## Mg6PdAg5 [#10]
r2SCAN results
bare plasma frequency ωpl: 7.79 eV
root-mean-square Fermi velocity: 12.0 ×10⁵ m/s
resistivity–mean free path product (ρλ): 10.1 ×10⁻¹⁶ Ω m²
smallest intraband plasma frequency: 7.55 eV
ħω_p (max): 8.07 eV
product of resistivity and electron mean free path along the most favourable axis: 9.48 ×10⁻¹⁶ Ω m²

## Cu2Au5 [#15]
r2SCAN results
bare plasma frequency ωpl: 7.52 eV
root-mean-square Fermi velocity: 10.8 ×10⁵ m/s
resistivity–mean free path product (ρλ): 9.76 ×10⁻¹⁶ Ω m²
smallest intraband plasma frequency: 7.13 eV
ħω_p (max): 7.75 eV
product of resistivity and electron mean free path along the most favourable axis: 9.16 ×10⁻¹⁶ Ω m²